Computed values

monoclinic MoSc$_3$N$_4$ (space group P2/c), interstitial nickel atom ($\mathrm{Ni_{i}}$) | r2SCAN meta-GGA (remark: with the framework broken) | E$_{bind}$ (single Ni interstitial): -4.67 eV
Mo3Al2Si4 (space group C2), (001) surface, slab: large | the study of adsorption in BEEF-vdW (on RPBE's structures) | BEEF-vdW ensemble spread in ΔE$_{ads}$(H$_2$O): 0.17 eV | BEEF-vdW ensemble spread in ΔE$_{ads}$(NH$_3$): 0.16 eV | BEEF-vdW ensemble standard deviation of E$_{ads}$(H$_2$O) − E$_{ads}$(NH$_3$): 0.03 eV
tetragonal CaSe$_3$ (space group P$\bar{4}$2$_1$m) | r2SCAN meta-GGA | mean atomic volume: 24.2 Å³/atom
orthorhombic In$_5$Pt$_2$Sr (space group Immm) | r2SCAN meta-GGA | density: 9.24 g/cm^3 | energy relative to competing phases: 25 meV atom⁻¹ | crystal binding energy relative to isolated atoms: 3.77 eV per atom | density of states at the Fermi level: 0.27 per eV per atom
Er2CuGa3 (space group P3m1) | r2SCAN meta-GGA | mean atomic volume: 19.1 Å³/atom
hexagonal Mo$_3$RbTe$_3$ (space group P6$_3$/m), (10$\bar{1}$0) surface plane | r2SCAN+rVV10 | workfunction: 3.03 eV
CaPd2P2 (space group I4/mmm), (112) surface | r2SCAN+rVV10 | surface formation energy: 1.08 J/m²
triclinic ordered AgCd$_{0.5}$Zn$_{1.5}$GaS$_4$ (space group P1), (0 0 1) surface plane | r2SCAN meta-GGA | surface formation energy: 0.44 J/m²
Sr14Nb12O42N (space group P-1), no spin | r2SCAN meta-GGA | density: 5.57 g/cm^3 | crystal binding energy relative to isolated atoms: 6.41 eV per atom | density of states at the Fermi level: 0.101 per eV per atom
orthorhombic InNi$_2$Sm$_2$ (space group Cmmm), (0 1 0) surface plane | r2SCAN meta-GGA | E$_{ads}$ of OH (r2SCAN): -1.87 eV | r2SCAN-calculated chlorine adsorption energy ΔE_Cl: -2.78 eV | r²SCAN adsorption energy difference ΔE_Cl − ΔE_OH: -0.911 eV
orthorhombic V$_3$In$_{12}$FeO$_{28}$ (space group Imm2) | r2SCAN meta-GGA | density: 6.47 g/cm^3 | energy relative to competing phases: 57 meV atom⁻¹ | crystal binding energy relative to isolated atoms: 4.81 eV per atom
orthorhombic Y$_6$TlS$_4$ (space group Cmcm) | r2SCAN meta-GGA | total magnetic moment per atom: 0.00 μB per atom
orthorhombic GaLaTe$_2$ (space group Pmc2$_1$) | r2SCAN meta-GGA | calculated electronic band gap: 0.00 eV
TiAl3-type Ga$_3$Nb, (1 1 0) surface plane | r2SCAN meta-GGA | workfunction: 4.01 eV
β-Sr$_2$SiO$_4$ (space group P2$_1$/c) | r2SCAN meta-GGA | density: 4.54 g/cm^3 | energy relative to competing phases: -59 meV atom⁻¹ | crystal binding energy relative to isolated atoms: 6.10 eV per atom [experimental value: Sr2SiO4 (phase not stated): density = 4.5 g/cm³]
triclinic CdBi$_4$O$_8$ (space group P$\bar{1}$) | DD-r2SCANH with spin-orbit coupling | calculated electronic band gap: 2.30 eV
cubic Zr$_3$N$_4$, interstitial magnesium atom ($\mathrm{Mg_{i}}$) | r2SCAN meta-GGA (remark: may include the filling of a band) | E$_{bind}$ (single Mg interstitial): -6.59 eV | voltage for inserting one magnesium atom: -3.30 V
PrNiZn (space group P-62m) | r2SCAN meta-GGA (remark: 4f moments left out) | total magnetic moment per atom: 0.00 μB per atom
triclinic Ta$_3$Bi$_7$O$_{18}$ (space group P1), interstitial cobalt atom ($\mathrm{Co_{i}}$) | the study of a defect (r2SCAN, against HSE06's band edges) | defect formation energy E$_f$ (E$_F$ at midgap, most favorable chemical potentials): 0.88 eV | midgap interstitial formation energy E$_{form}$ relative to the elemental phase: 0.58 eV
orthorhombic AuCs$_4$Cl$_3$ (space group Cmmm) | r2SCAN+rVV10 | heat of formation: -1.78 eV per atom
C15 Ni$_2$Hf, (3 1 1) surface plane | r2SCAN meta-GGA (remark: on (311), with the saddle 0.75 eV below the gas) | ΔE‡_diss from NH$_3$(g) (r²SCAN): 0.00 eV
Ti7NbN8 (space group Fm-3m), (100) surface | r2SCAN meta-GGA | surface formation energy: 1.49 J/m²
trigonal Bi$_2$PtPd (space group P$\bar{3}$m1) | r2SCAN meta-GGA | mean atomic volume: 22.8 Å³/atom
orthorhombic Bi$_2$CaBa$_2$ (space group Cmc2$_1$), interstitial strontium atom ($\mathrm{Sr_{i}}$) | a hydrogen-like model (on r2SCAN+rVV10's band mass) (remark: a hydrogen-like estimate) | DD-RSH-CAM donor transition level below the conduction band minimum: 0.02 eV | DD-RSH-CAM energy separation between the deepest defect level and the nearer of the VBM and CBM: 0.09 eV